First-principles data

OFR2 predicts that La₂Pd₂Ge [Immm] has a DOS near EF (about ±0.2 eV) of 0.352 states/eV per atom.

r²SCAN predicts that Ta2Al3In [Fmmm] has a DOS near EF (about ±0.2 eV) of 0.526 states/eV per atom.